Simulation summary

Sr3P2 in P-3m1, #164; DFT-PBEsol; lattice constant a 5.084 Å; lattice constant c 6.577 Å
CuThAsO in P4/nmm, #129, (100) facet, d_slab = 3.9 Å; N12-SX; calculated band gap 0.4 eV
PuSe in Fm-3m; vdW-DF2; density of states within about 0.4 eV of the Fermi level 3.017 states/eV per atom; spin polarisation near the Fermi level 90.40 %; largest spin moment on one atom 5.408 μB
HfMnMgSe4 in Imma, #74, silver atom occupying a manganese lattice site, sublattice concentration 1/4; DFT-HSE06 (remark: doubtful: it includes the strain energy of another functional's geometry); substitution energy 2.6 eV
HfNi2B2 in I4/mmm, neutral Ni vacancy, 25-atom cell; DFT-r2SCAN; mean outward shift of the defect site's first shell of neighbours 0.013 Å; largest shift of a host atom 0.060 Å
Hf3NbC2Si2 in P3m1, neutral Hf-on-Nb antisite, 32-atom cell; DFT-r2SCAN; mean outward shift of the defect site's first shell of neighbours 0.012 Å; largest shift of a host atom 0.110 Å
SnNbHf in I4/mmm, #139, (001) facet, d_slab = 15.2 Å; DFT-HSE06; calculated band gap 0.0 eV
Ga2MnMg6 in P-62m, #189; SevenNet-0 (machine-learned potential) (remark: not the ground state); volume 20 Å³ per atom
BiAuPtBaSb in P21/m, #11, (010) facet, d_slab = 9.6 Å; DFT-PBEsol; density of states within about 0.2 eV of the Fermi level 0.439 states/eV per atom
CrMo4W4 in Fmmm, #69, (110) facet, d_slab = 8.0 Å; DFT-r2SCAN; density of states within about 0.2 eV of the Fermi level 0.933 states/eV per atom
Ga4Ru3Fe in P4/mmm, #123; DFT-r2SCAN; density of states within about 0.4 eV of the Fermi level 0.629 states/eV per atom; largest spin moment on one atom 2.483 μB
M-carbon (C), neutral lithium at an interstitial site, supercell of 32 atoms; PBEsol0; calculated gap between filled and empty levels 1.893 eV; net spin moment of the cell 1 μB; largest spin moment on one atom 0.255 μB